GaN(0001) with 75% of the surface Ga atoms terminated by OH and 25% by H2O, after replacement of 8.6 OH/nm² with Br, removal of one surface atom as GaBr3(g), 1.05 nm² supercell / HSE06//r2SCAN+rVV10 (remark: not checked against measurements; a rebuilt layer, which a real surface needn't reach; an upper bound; the polar slab has an unscreened field; the starting surface has a lower form) / removal energy at the easiest site found, with any ligands taken from the surface 2.19 eV
clean Al(100) surface after uptake of 9.4 N atoms/nm², removal of one surface atom as Al(g), 1.27 nm² supercell / rev-vdW-DF2//r2SCAN+rVV10 (remark: not checked against measurements; a rebuilt layer, which a real surface needn't reach; an upper bound) / removal energy at the easiest site found, with any ligands taken from the surface 4.13 eV
H-saturated Ge(110) (one H bonded to each top Ge atom) after 8.8 H per nm² has been adsorbed, removal of one surface atom as GeH2(g), 1.36 nm² supercell / r2SCAN+rVV10 (remark: not checked against measurements; a rebuilt layer, which a real surface needn't reach; an upper bound) / removal energy at the easiest site found, with any ligands taken from the surface 2.29 eV
initially bare Si(111), with adatoms and rest atoms (2×2), after adsorbing 5.9 HBr per nm², removal of one surface atom as SiBr4(g), 1.53 nm² cell / HSE06//r2SCAN+rVV10 (remark: not checked against measurements; a rebuilt layer, which a real surface needn't reach; an upper bound) / removal energy at the easiest site found, with any ligands taken from the surface 2.15 eV
initially bare 4H-SiC(11-20), after adsorbing 29.8 H per nm², removal of one surface atom as SiH4(g), 1.07 nm² cell / rev-vdW-DF2//r2SCAN+rVV10 (remark: not checked against measurements; a rebuilt layer, which a real surface needn't reach; an upper bound) / removal energy at the easiest site found, with any ligands taken from the surface 2.24 eV
InP(110) slab, initially bare, with I surface coverage of 10.9 atoms per square nanometre, removal of one surface atom as PI3(g), 1.47 nm² supercell / r2SCAN+rVV10 (remark: not checked against measurements; a rebuilt layer, which a real surface needn't reach; an upper bound) / removal energy at the easiest site found, with any ligands taken from the surface 1.71 eV
clean Nb(110) surface after uptake of 13.0 F atoms/nm², removal of one surface atom as NbF5(g), 0.92 nm² supercell / rev-vdW-DF2//r2SCAN+rVV10 (remark: not checked against measurements; an upper bound) / removal energy at the easiest site found, with any ligands taken from the surface 7.40 eV
hydroxylated monoclinic ZrO2(001), with 7.5 bridging OH per nm², after adsorbing 3.7 HCl per nm², removal of one surface atom as H2O(g), 1.07 nm² cell / RPBE//r2SCAN+rVV10 (remark: not checked against measurements; an upper bound) / removal energy at the easiest site found, with any ligands taken from the surface 0.36 eV